DFT results

DFT (r2SCAN) run on MgZr2Si (space group P4/mmm), on the lattice of MgZr2Ga finished: ⟨d_NN⟩ = 3.028 Å, mean bond length between the Si site and its 12 nearest neighbours = 3.045 Å
HSE12s run on intermetallic La2Rh3Ni (space group R-3m) finished: mean atomic volume = 17.8 Å³ per atom
AM05+U run on CdSbO2I (space group P2_1/m) finished: calculated minimum direct energy gap = 1.933 eV
AM05 run on Ba2CaB2O6 (space group R-3m) finished: harmonic mean of the directional hole effective masses = 1.520 m_0
PBEsol+DMFT run on chromium boride (CrB4) (space group Immm), -0.8% biaxial strain in the (001) plane finished: long-time d-shell moment in the paramagnet (maximum over sites) = 0.000 μB, largest instantaneous d-electron local moment = 1.773 μB, m*/m_band = 1.106
DFT (r2SCAN) run on GaBP2 (space group P3m1), +2% uniaxial strain along [1-100] finished: lowest zone-center optical phonon frequency (negative if imaginary) = 128.7 cm-1, κ_l,avg (300 K) = 46.72 W/(m·K), κ_L perpendicular to c at room temperature = 47.97 W/(m·K), lattice thermal conductivity κ_L along c at room temperature = 44.21 W/(m·K), lattice thermal conductivity (κ_xx + κ_yy + κ_zz)/3 at room temperature with one isotope per element = 49.96 W/(m·K)
HISS run on RuRh3 (space group P-6m2) finished: calculated VBM–CBM gap = 0.00 eV
DFT (PBEsol) run on Nb6Cu3Ag (space group Amm2) finished: DOS within ~0.2 eV of E_F = 0.613 states/eV per atom
hybrid DFT (HSE06) run on Cd3HgSb4As4 (space group R3m) finished: mean atomic volume = 25.6 Å³ per atom
r²SCAN+D3(BJ)-ATM run on KNaCdSnS4 (space group I-4) finished: harmonic mean of the directional hole effective masses = 0.934 m_0, highest Γ-point phonon frequency of the simulation cell = 361.3 cm-1
DFT (PBEsol) run on lanthanum copper aluminum germanide (La3CuAl3Ge2) (space group P-62m) (remark: without LO-TO splitting) finished: highest optical phonon frequency at Γ = 279 cm-1
DFT (PBEsol) run on scandium telluride (Sc2Te3) (space group R-3c) finished: calculated minimum direct energy gap = 0.220 eV
DFT (r2SCAN) run on francium palladium hydride (Fr2PdH6) (space group Fm-3m) finished: lowest zone-center optical phonon frequency (negative if imaginary) = 43.93 cm-1, orientationally averaged electronic relative permittivity ε_r,∞ = 2.763, n_avg (long-wavelength limit, mean over directions) = 1.662, birefringence n_∥ − n_⊥ relative to the optic axis = 0.000
vdW-DF-C09 run on Hf2TiS4Se2 (space group P3m1) (remark: doubtful: it includes the strain energy of another functional's geometry) finished: formation energy per atom = -1.61 eV per atom
MS2 run on intermetallic MgLaCuGa (space group F-43m) finished: mean atomic volume = 20.8 Å³ per atom
evGW0@r²SCAN run on rubidium sodium magnesium oxide (RbNaMgO2) (space group C2/c), +3% biaxial strain in the (001) plane, other dimensions held finished: calculated VBM–CBM gap = 5.00 eV
AM05 run on TaW2 (space group Fd-3m) finished: DOS within ~0.2 eV of E_F = 0.910 states/eV per atom
LAK run on magnesium lanthanum hafnium oxide (MgLa2HfO6) (space group R-3) (remark: doubtful: it includes the strain energy of another functional's geometry) finished: formation energy per atom = -3.73 eV per atom
PBEsol+SOC run on intermetallic Ru5Al2 (space group R-3m) finished: magnetic moment = 0.23 μB per atom
SevenNet-0+D3(BJ) (machine-learned potential) run on HfSn3S3Se5 (space group P3m1), +1% uniaxial strain along [11-20] finished: strain energy = 0.567 meV/atom, σ (uniaxial, tension positive) = 0.755 GPa
r²SCAN+rVV10 run on Mg3BN3 (space group P4/mmm), at 4 GPa finished: calculated minimum direct energy gap = 0.778 eV
hybrid DFT (HSE06) run on La2Ga2O2Se3S (space group Pmc2_1) (remark: without LO-TO splitting) finished: highest optical phonon frequency at Γ = 687 cm-1
DFT (r2SCAN) run on hexagonal BaBr2 (space group P-62m) finished: lowest zone-center optical phonon frequency (negative if imaginary) = 37.82 cm-1, orientationally averaged electronic relative permittivity ε_r,∞ = 3.454, n_avg (long-wavelength limit, mean over directions) = 1.859, birefringence n_∥ − n_⊥ relative to the optic axis = -0.025; vs experiment: BaBr2 (Pnma): refractive index = 1.75 (at 589 nm, 298 K)
r²SCAN+SOC run on intermetallic YbHgSn (space group P6_3mc), +2% biaxial strain in the (0001) plane finished: mean atomic volume = 26.0 Å³ per atom
DFT (PBEsol) run on CdGeN2 (space group R-3m) finished: lowest zone-center optical phonon frequency (negative if imaginary) = 78.23 cm-1
DFT (PBEsol) run on intermetallic IrAl3 (space group P-3m1) finished: phonon contribution to the basal-plane electrical resistivity at room temperature = 11.13 μΩ·cm, c-axis resistivity due to electron-phonon scattering at room temperature = 11.60 μΩ·cm, dimensionless electron–phonon coupling λ_el-ph = 0.446, electron MFP at room temperature = 10.07 nm
DFT (r2SCAN) run on intermetallic RuCu4Al3 (space group P3m1) finished: crystal density = 6.859 g/cc, ⟨d_NN⟩ = 2.535 Å, a-axis length = 2.727 Å, c lattice constant = 16.39 Å, mean bond length between the Ru site and its 12 nearest neighbours = 2.651 Å
DD-RSH-CAM run on wurtzite ZnSe (space group P63mc), -1% biaxial strain in the (11-20) plane finished: calculated VBM–CBM gap = 2.94 eV; vs experiment: unstrained ZnSe (wurtzite, P63mc): band gap = 2.8 eV
PBE0+SOC run on Cd2Zn3S4Se (space group I-4m2), on the lattice of Mg2Zn3S4Se finished: calculated minimum direct energy gap = 3.033 eV
DFT (r2SCAN) run on barium copper oxide (BaCu3O4) (space group Cmmm), +1.5% uniaxial strain along [001] finished: average lateral strain = -0.127 %
hybrid DFT (HSE06) run on intermetallic MnCo2In3 (space group Cmmm) (remark: doubtful: the cell isn't fully relaxed; without LO-TO splitting) finished: highest optical phonon frequency at Γ = 257 cm-1
PET-OMAD-S (machine-learned potential) run on chalcopyrite ZnGeAs2 finished: formation energy per atom = -0.13 eV per atom; vs experiment: formation enthalpy = -73.2 kJ/mol